First-principles data

1. lanthanum tantalate in I4₁/a, no. 88, under biaxial strain of +2.4% in the (001) plane: r2SCANh+SOC calculated smallest direct gap 6.167 eV, energy relative to the unstrained cell 12.43 meV/atom, mean in-plane stress, positive in tension 5.630 GPa
2. MgHg₂STe₂ in P3m1, no. 156: r2SCAN+SOC (remark: doubtful: the gap is so narrow that the bands may be crossed or inverted) calculated smallest direct gap 0.018 eV